{"formula": "HfMnF6", "sg": "No. 225", "case": "yttrium on the hafnium site, on 1 of 4 sublattice sites", "xc": "r2SCAN+rVV10", "net spin moment of the cell [μB]": 19, "largest spin moment on one atom [μB]": 4.437}
{"formula": "Zr2Hf2S3Se5", "sg": "No. 1", "case": "neutral sulfur vacancy (site 2 of 3), 48-atom supercell", "xc": "r2SCAN+D3(BJ)", "remark": "doubtful: the moment doesn't fit the electron count, so bands are partly filled on this k-mesh", "net spin moment of the cell [μB]": 1.024, "largest spin moment on one atom [μB]": 0.221}